{"formula": "trigonal Hg1 Se1 Te1 Zn1", "sg": "P3m1", "case": "-3% biaxial strain in the (001) plane", "xc": "DFT-r2SCAN", "relative change in the (001) interplanar spacing [%]": 2.094}